Computed values

## Sb diffusion along the Σ11 (113)[1-10] symmetric tilt grain boundary in fcc Rh
DFT-PBEsol results
remark: the same calculation in r2SCAN missed its lab check
relative stability of substitutional Sb (energy above the lowest-energy Sb state there): 0.00 eV
excess energy of the Sb_Rh–V_Rh defect complex over the most favorable Sb state there: 1.13 eV